Calculated properties

According to PET-OMat-S (machine-learned potential), TiTa2NbO8 [Cmm2] has a lowest optical phonon at the zone centre (negative if imaginary) of 77.66 cm⁻¹.

According to DFT (PBEsol), antiperovskite Li₃OCl has a lowest optical phonon at the zone centre (negative if imaginary) of 151.3 cm⁻¹.